First-principles data

Sr2Ru4Si3Ge [No. 38]; PET-OMat-S (machine-learned potential); E_f -0.61 eV atom⁻¹
In2Sc3P2N3 [No. 12]; PBEsol; E_f -0.82 eV atom⁻¹
Mg3Pt2Cu [No. 65]; AM05; E_f -0.53 eV atom⁻¹
BeCdGe2P4 [No. 82]; PET-OMAD-S (machine-learned potential); E_f -0.16 eV atom⁻¹
MgPbTi2O6 [No. 25]; optB88-vdW (remark: doubtful: it includes the strain energy of another functional's geometry); E_f -2.87 eV atom⁻¹
Y3FeSb [No. 221]; OFR2; E_f -0.25 eV atom⁻¹
Ni2GaSi [No. 123]; WC (remark: doubtful: it includes the strain energy of another functional's geometry); E_f -0.43 eV atom⁻¹
SrPt3Si2 [P6/mmm]; optB88-vdW; E_f -0.80 eV atom⁻¹
Mg4Sc4ZnAg [Cmmm]; HSE06; E_f -0.14 eV atom⁻¹
Co2MnIn [No. 225]; LDA; E_f 0.10 eV atom⁻¹
Sn7PbO12 [No. 1]; mBEEF (remark: doubtful: it includes the strain energy of another functional's geometry); E_f -1.43 eV atom⁻¹
BaGa3Sn [I4mm]; r²SCAN; E_f -0.47 eV atom⁻¹
Sr6S5Te [No. 12]; PBEsol; E_f -2.10 eV atom⁻¹
Ga2AlP2Sb [Cm]; LDA; E_f -0.33 eV atom⁻¹
YZrAs2 [No. 166]; optB88-vdW; E_f -1.39 eV atom⁻¹
YInSe2 [R3m]; HSE06; E_f -1.46 eV atom⁻¹
MgCd2Sn2Te5 [No. 119]; r2SCAN+SOC; E_f -0.40 eV atom⁻¹
Na2CdGeSe2S2 [No. 5]; PBEsol; E_f -0.74 eV atom⁻¹
BeAg2GeO4 [No. 82]; HSE06; E_f -1.37 eV atom⁻¹
CdHg2Zn2Te5 [No. 160]; BLYP (remark: doubtful: it includes the strain energy of another functional's geometry); E_f -0.29 eV atom⁻¹
MoRh3Al2 [No. 123]; BEEF-vdW; E_f -0.75 eV atom⁻¹
ZrV2Al2 [No. 127]; MACE-MPA-0 (machine-learned potential); E_f -0.11 eV atom⁻¹
CdIn2GeO6 [No. 148]; HSE06 (remark: doubtful: it includes the strain energy of another functional's geometry); E_f -1.46 eV atom⁻¹
Ag2ZnHfTe4 [No. 121]; r²SCAN; E_f -0.42 eV atom⁻¹